an isolated pair of neutral Mn and Sr atoms (lowest electronic state found, classical scattering by the repulsive part of the potential, by centre-of-mass energy) was studied in scalar-relativistic PBE0 (remark: not checked against measurements), where its σ_MT(E = 100 eV) equals 3.79 Å², its σ_MT(E = 300 eV) equals 2.39 Å², its σ_MT(E = 1000 eV) equals 1.32 Å² and its σ_MT(E = 3000 eV) equals 0.663 Å².